Computed values

| formula | space group | case | method | result | observed |
|---|---|---|---|---|---|
| rock-salt strontium monoselenide | - | -2.4% uniaxial strain parallel to [001] | GGA-PBEsol | wavenumber of the lowest-lying optical phonon at the Brillouin zone centre (negative if imaginary) 131.2 cm^-1; mean electronic dielectric constant ε∞ 5.454; n_avg (long-wavelength limit, mean over directions) 2.335; signed birefringence (nε − nω) 0.015 | unstrained SrSe (Fm-3m): refractive index 2.22 (at 589 nm); unstrained SrSe (rock-salt, Fm-3m): electronic permittivity 4.9 |
| CSi3 | R3m | - | GGA-PBE | wavenumber of the lowest-lying optical phonon at the Brillouin zone centre (negative if imaginary) 149.9 cm^-1 | - |
| HgZn4S3Se2 | R3m | - | PET-MAD-S 1.6+D3(BJ) (machine-learned potential) | wavenumber of the lowest-lying optical phonon at the Brillouin zone centre (negative if imaginary) 24.16 cm^-1 | - |
| Ca2ZrHfO6 | P4/mmm | - | MACE-MPA-0 (machine-learned potential) | wavenumber of the lowest-lying optical phonon at the Brillouin zone centre (negative if imaginary) -158.6 cm^-1 | - |
| BaPd2P2 | I4/mmm | relaxed from I4/mmm | rev-vdW-DF2 | wavenumber of the lowest-lying optical phonon at the Brillouin zone centre (negative if imaginary) 41.58 cm^-1 | - |
| CdZn2O3 | Imm2 | ε_biax = -1.5% in the (001) plane | GGA-PBEsol | wavenumber of the lowest-lying optical phonon at the Brillouin zone centre (negative if imaginary) 70.11 cm^-1 | - |
| GaAlAsSb | R3m | - | GGA-PBE | wavenumber of the lowest-lying optical phonon at the Brillouin zone centre (negative if imaginary) 52.05 cm^-1 | - |
| Li6CTe | P-6m2 | - | PET-OMat-S (machine-learned potential) | wavenumber of the lowest-lying optical phonon at the Brillouin zone centre (negative if imaginary) -95.39 cm^-1 | - |
| LaPd2Si2 | I4/mmm | - | PET-MAD-S 1.6 (machine-learned potential) | wavenumber of the lowest-lying optical phonon at the Brillouin zone centre (negative if imaginary) 101.8 cm^-1 | - |
| β-GaS | P63/mmc | +3% biaxial strain in the (0001) plane | PBE+D3(BJ) | wavenumber of the lowest-lying optical phonon at the Brillouin zone centre (negative if imaginary) 28.58 cm^-1 | - |
| LaLuCO | R3m | -3% uniaxial strain along [0001] | GGA-PBEsol | wavenumber of the lowest-lying optical phonon at the Brillouin zone centre (negative if imaginary) -151.7 cm^-1 | - |
| orthorhombic zinc monoantimonide | Pbca | -2% uniaxial strain parallel to [100] | r²SCAN | wavenumber of the lowest-lying optical phonon at the Brillouin zone centre (negative if imaginary) 42.11 cm^-1 | - |
| HfSnGe2O8 | Cmm2 | - | SevenNet-l3i5 (machine-learned potential) | wavenumber of the lowest-lying optical phonon at the Brillouin zone centre (negative if imaginary) 108.3 cm^-1 | - |
| GaAlN2 | P4/mmm | - | GGA-PBEsol | wavenumber of the lowest-lying optical phonon at the Brillouin zone centre (negative if imaginary) 224.4 cm^-1 | - |
| Mg2TlInI8 | Cmmm | - | SevenNet-0 (machine-learned potential) | wavenumber of the lowest-lying optical phonon at the Brillouin zone centre (negative if imaginary) -46.28 cm^-1 | - |
| WSeTe | - | freestanding sheet | GGA-PBEsol | wavenumber of the lowest-lying optical phonon at the Brillouin zone centre (negative if imaginary) 82.41 cm^-1 | - |